Task: estimate the r2SCAN+rVV10 result for I4/mmm SrO2(001) on Amm2 BaTiO3(100).
Answer: work of separation W_sep 0.743 J/m2, closest atomic contact across the interface 1.97 Å and potential step due to the interface dipole -0.663 eV

Task: estimate the r2SCAN+rVV10 result for R-3c Zr3O(0001) on P6422 TaSi2(0001).
Answer: work of separation W_sep 4.67 J/m2, closest atomic contact across the interface 2.55 Å and work function difference (Zr₃O minus TaSi₂) 0.167 eV

Task: estimate the r2SCAN+rVV10 result for Ibam Ba2ZnAs2(010) on P42/mnm SnO2(100), fit 2.
Answer: work of separation W_sep 1.03 J/m2, closest atomic contact across the interface 2.55 Å and potential step due to the interface dipole -3.05 eV

Task: estimate the r2SCAN+rVV10 result for the ZrPtGe(100)/CoSi₂(110) interface.
Answer: work of separation W_sep 3.84 J/m2, closest atomic contact across the interface 2.42 Å and work function difference (ZrPtGe minus CoSi₂) -1.36 eV

Q: What does r2SCAN+rVV10 give for P21/m TaSe3(001) on P63/mmc WS2(0001) (remark: this method failed a lab check: work of separation)?
A: The work of separation W_sep is 0.267 J/m2.

Q: What does r2SCAN+rVV10 give for the Nb₂₁S₈(110)/SrH₂(001) interface (remark: this method failed a lab check: work of separation)?
A: The work of separation W_sep is 1.60 J/m2.

Task: estimate the r2SCAN+rVV10 result for the TiGa₃(101)/Cu(110) interface, coincidence cell 4.
Answer: work of separation W_sep 3.27 J/m2, closest atomic contact across the interface 2.31 Å and work function difference (TiGa₃ minus Cu) -0.0737 eV

Task: estimate the r2SCAN+rVV10 result for the Ti₃AlN(100)/AlInAs₂(001) [zincblende (100)] interface (remark: this method failed a lab check: work of separation).
Answer: work of separation W_sep 1.94 J/m2

Q: What does r2SCAN+rVV10 give for RuAl(110) on LaScO₃(100) (orthorhombic perovskite structure) (remark: this method failed a lab check: a work of adhesion's change between two substrates)?
A: The work of separation W_sep is 1.44 J/m2, the metal–substrate work of adhesion Wa (not exceeding 2σ_metal) is 1.44 J/m2 and the θc is 118 °.

Task: estimate the r2SCAN+rVV10 result for the hexagonal BN(0001)/tetragonal ZrO₂(101) interface.
Answer: work of separation W_sep 0.633 J/m2, closest atomic contact across the interface 1.51 Å and potential step due to the interface dipole 0.0750 eV

Task: estimate the r2SCAN+rVV10 result for Pd(001) on C-terminated W₂C(110) (ζ-Fe2N structure).
Answer: work of separation W_sep 3.50 J/m2, metal–substrate work of adhesion Wa (not exceeding 2σ_metal) 3.50 J/m2, θc 48.1 ° and interfacial separation 1.73 Å

Q: What does r2SCAN+rVV10 give for the SrRuO₃(010)/PrSF(001) interface (remark: this method failed a lab check: work of separation)?
A: The work of separation W_sep is 1.99 J/m2.

Task: estimate the r2SCAN+rVV10 result for R-3m TlErS2(0001) on R-3m RbErS2(0001).
Answer: work of separation W_sep 1.01 J/m2, closest atomic contact across the interface 3.24 Å and potential step due to the interface dipole 3.41 eV

Q: What does r2SCAN+rVV10 give for the VNi₃(001)/BaWO₄(112) interface, coincidence cell 2 (remark: this method failed a lab check: work of separation)?
A: The work of separation W_sep is 2.11 J/m2.

Q: What does r2SCAN+rVV10 give for Ccce AuSn4(010) on P21/m Ta2Se3(10-1)?
A: The work of separation W_sep is 0.446 J/m2, the closest atomic contact across the interface is 3.05 Å and the work function difference (AuSn₄ minus Ta₂Se₃) is -0.130 eV.

Task: estimate the r2SCAN+rVV10 result for Pnma SrHfO3(010) on Fd-3m CoAl2O4(100).
Answer: work of separation W_sep 2.46 J/m2, closest atomic contact across the interface 1.80 Å and potential step due to the interface dipole -2.02 eV

Task: estimate the r2SCAN+rVV10 result for the In(101)/cubic CdS(110) interface (remark: this method failed a lab check: work of separation).
Answer: work of separation W_sep 0.579 J/m2

Task: estimate the r2SCAN+rVV10 result for the TmN(100)/Ge(111) interface.
Answer: work of separation W_sep 1.28 J/m2, closest atomic contact across the interface 1.97 Å and potential step due to the interface dipole -1.30 eV

Q: What does r2SCAN+rVV10 give for the InBi(001)/SrS(100) interface (remark: this method failed a lab check: work of separation)?
A: The work of separation W_sep is 0.293 J/m2.

Q: What does r2SCAN+rVV10 give for the ZrTe₅(010)/Pd(110) interface?
A: The work of separation W_sep is 2.00 J/m2, the closest atomic contact across the interface is 2.55 Å and the work function difference (ZrTe₅ minus Pd) is -0.395 eV.

Q: What does r2SCAN+rVV10 give for the SrSe(100)/YNiBi(110) interface?
A: The work of separation W_sep is 0.722 J/m2, the closest atomic contact across the interface is 2.95 Å and the potential step due to the interface dipole is -0.740 eV.

Q: What does r2SCAN+rVV10 give for the MnPd(110)/TiSi₂(001) [Fddd] interface?
A: The work of separation W_sep is 3.14 J/m2, the closest atomic contact across the interface is 2.39 Å and the work function difference (MnPd minus TiSi₂) is 0.444 eV.

Q: What does r2SCAN+rVV10 give for the Mg₂GeO₄(110)/Ge(110) interface?
A: The work of separation W_sep is 2.02 J/m2, the closest atomic contact across the interface is 1.85 Å and the potential step due to the interface dipole is 0.466 eV.

Task: estimate the r2SCAN+rVV10 result for Im-3m W(110) on R3m InSe(0001) (remark: this method failed a lab check: work of separation).
Answer: work of separation W_sep 1.57 J/m2

Q: What does r2SCAN+rVV10 give for the Si(110)/MgF₂(110) interface?
A: The work of separation W_sep is 0.753 J/m2, the closest atomic contact across the interface is 1.81 Å and the potential step due to the interface dipole is 0.504 eV.

Q: What does r2SCAN+rVV10 give for Im-3m Na(110) on P4/mmm FeNi(001), fit 4?
A: The work of separation W_sep is 1.44 J/m2, the closest atomic contact across the interface is 2.89 Å and the work function difference (Na minus FeNi) is -1.89 eV.

Q: What does r2SCAN+rVV10 give for the In(001)/Nb₃Pt(100) interface?
A: The work of separation W_sep is 2.76 J/m2, the closest atomic contact across the interface is 2.71 Å and the work function difference (In minus Nb₃Pt) is 0.0657 eV.

Q: What does r2SCAN+rVV10 give for the AgAlTe₂(101)/LaCuOS(102) interface, coincidence cell 2?
A: The work of separation W_sep is 0.547 J/m2, the closest atomic contact across the interface is 1.73 Å and the potential step due to the interface dipole is 0.585 eV.

Task: estimate the r2SCAN+rVV10 result for Au(111) on TiO2-terminated SrTiO₃(001) (cubic perovskite structure) (remark: this method failed a lab check: a work of adhesion's change between two substrates).
Answer: work of separation W_sep 0.880 J/m2, metal–substrate work of adhesion Wa (not exceeding 2σ_metal) 0.875 J/m2 and θc 107 °

Task: estimate the r2SCAN+rVV10 result for the Ta(100)/CoSi(100) interface.
Answer: work of separation W_sep 4.16 J/m2, closest atomic contact across the interface 2.27 Å and work function difference (Ta minus CoSi) -0.569 eV

Q: What does r2SCAN+rVV10 give for the Mo₂N(001)/RuSe₂(100) interface (remark: this method failed a lab check: work of separation)?
A: The work of separation W_sep is 1.95 J/m2.

Q: What does r2SCAN+rVV10 give for the HfS₂(0001)/AuI(001) interface?
A: The work of separation W_sep is 0.229 J/m2, the closest atomic contact across the interface is 3.60 Å and the potential step due to the interface dipole is 0.341 eV.